Q: What does r2SCAN give for Ni4BC [I422]?
A: The V/N is 8.5 Å3/atom.

Task: estimate the r2SCAN result for HfCu₂Ni [Pmn2₁].
Answer: V/N 13.4 Å3/atom

Q: What does PET-OMAD-S (machine-learned potential) give for V2Rh3 [Immm]?
A: The V/N is 13.3 Å3/atom.

Q: What does PBEsol give for Rb₂Mg₂BiAs [Imma]?
A: The V/N is 31.9 Å3/atom.